Task: estimate the r2SCAN+rVV10 result for an Ir₃Si (101) [I4/mcm]/YScO₃ (110) [Pnma] stack (remark: this method failed a lab check: work of separation).
Answer: work of separation 1.86 J/m²

Task: estimate the r2SCAN+rVV10 result for a CuInTe₂ (001) [I-42d]/SrTiN₂ (001) [P4/nmm] stack.
Answer: work of separation 0.488 J/m², shortest distance across 2.13 Å and interface dipole 2.69 eV

Q: What does r2SCAN+rVV10 give for a CdSe (10-10) [P6₃mc]/CdTe (110) [F-43m] stack?
A: The work of separation is 0.259 J/m², the shortest distance across is 2.79 Å and the interface dipole is 0.321 eV.

Q: What does r2SCAN+rVV10 give for an Ag (100) [Fm-3m]/Nb₃Si (100) [P4₂/n] stack, lattice match 3?
A: The work of separation is 2.49 J/m², the shortest distance across is 2.51 Å and the contact potential is 0.556 eV.

Task: estimate the r2SCAN+rVV10 result for a NbN (10-11) [P-6m2]/Ba₃V₂O₈ (01-12) [R-3m] stack (remark: this method failed a lab check: work of separation).
Answer: work of separation 1.49 J/m²

Q: What does r2SCAN+rVV10 give for C2/m Zn2V2O7(110) on I4/mmm Li2CN2(101), fit 2?
A: The work of separation is 0.777 J/m², the shortest distance across is 1.88 Å and the interface dipole is 0.977 eV.

Q: What does r2SCAN+rVV10 give for an AlGaN₂ (010) [Pmc2₁] [wurtzite (10-10)]/NiWO₄ (010) [P2/c] stack?
A: The work of separation is 1.93 J/m², the shortest distance across is 1.98 Å and the interface dipole is 0.503 eV.

Task: estimate the r2SCAN+rVV10 result for Os(0001) on Al2O3(100) (β-gallia structure) (remark: this method failed a lab check: a work of adhesion's change between two substrates).
Answer: work of separation 0.760 J/m², work of adhesion (at most twice the metal's surface energy) 0.756 J/m² and contact angle 142 degrees

Task: estimate the r2SCAN+rVV10 result for an YPtSb (110) [F-43m]/SiO₂ (01-11) [P3₂21] stack.
Answer: work of separation 1.48 J/m², shortest distance across 2.15 Å and interface dipole -0.476 eV

Task: estimate the r2SCAN+rVV10 result for P63/mmc Lu(0001) on P63/mmc Sr(0001).
Answer: work of separation 1.41 J/m², shortest distance across 3.43 Å and contact potential 0.647 eV

Task: estimate the r2SCAN+rVV10 result for a La (0001) [P6₃/mmc]/NiSi₂ (110) [Fm-3m] stack, lattice match 3.
Answer: work of separation 2.75 J/m², shortest distance across 2.83 Å and contact potential -1.34 eV

Q: What does r2SCAN+rVV10 give for a CdTe (110) [F-43m]/HfSiO₄ (101) [I4₁/amd] stack?
A: The work of separation is 0.458 J/m², the shortest distance across is 2.35 Å and the interface dipole is 0.375 eV.

Q: What does r2SCAN+rVV10 give for Pm-3m Pd3Sn(100) on Fm-3m TaN(100), fit 2?
A: The work of separation is 2.61 J/m², the shortest distance across is 2.30 Å and the contact potential is 1.87 eV.

Task: estimate the r2SCAN+rVV10 result for a Ta (110) [Im-3m]/V (110) [Im-3m] stack, lattice match 2.
Answer: work of separation 5.13 J/m², shortest distance across 2.53 Å and contact potential 0.0220 eV

Q: What does r2SCAN+rVV10 give for a TaSi₂ (10-11) [P6₄22]/Rb₂S₃ (010) [Cmc2₁] stack (remark: this method failed a lab check: work of separation)?
A: The work of separation is 1.77 J/m².

Task: estimate the r2SCAN+rVV10 result for a Gd₃Ga₅O₁₂ (110) [Ia-3d]/InP (110) [F-43m] stack.
Answer: work of separation 1.18 J/m², shortest distance across 2.10 Å and interface dipole -1.25 eV

Task: estimate the r2SCAN+rVV10 result for a CrO₂ (100) [P4₂/mnm]/Al (100) [Fm-3m] stack.
Answer: work of separation 3.94 J/m², shortest distance across 1.72 Å and contact potential 2.07 eV

Task: estimate the r2SCAN+rVV10 result for a Pt₂Ge₃ (100) [Pnma]/DyNiSb (110) [F-43m] stack (remark: this method failed a lab check: work of separation).
Answer: work of separation 2.58 J/m²

Q: What does r2SCAN+rVV10 give for a TiIr₃ (100) [Pm-3m]/InGaAs₂ (001) [P-4m2] [zincblende (100)] stack (remark: this method failed a lab check: work of separation)?
A: The work of separation is 3.00 J/m².

Q: What does r2SCAN+rVV10 give for a Mo₃Si (100) [Pm-3n]/HfRu (100) [Pm-3m] stack, lattice match 2?
A: The work of separation is 4.36 J/m², the shortest distance across is 2.30 Å and the contact potential is 0.0708 eV.

Q: What does r2SCAN+rVV10 give for a La₂Hf₂O₇ (110) [Fd-3m]/YScO₃ (100) [Pnma] stack?
A: The work of separation is 1.17 J/m², the shortest distance across is 2.13 Å and the interface dipole is -0.118 eV.

Q: What does r2SCAN+rVV10 give for Pm-3m SrMnO3(110) on Fd-3m Si(110), fit 2?
A: The work of separation is 3.35 J/m², the shortest distance across is 1.64 Å and the interface dipole is 0.203 eV.

Q: What does r2SCAN+rVV10 give for a NdB₃O₆ (10-1) [C2/c]/CaZn₂As₂ (10-11) [P-3m1] stack?
A: The work of separation is 0.509 J/m², the shortest distance across is 2.21 Å and the interface dipole is -0.469 eV.

Task: estimate the r2SCAN+rVV10 result for Pm-3m ScPd3(100) on I41/amd MoB(001).
Answer: work of separation 3.69 J/m², shortest distance across 2.03 Å and contact potential 0.0906 eV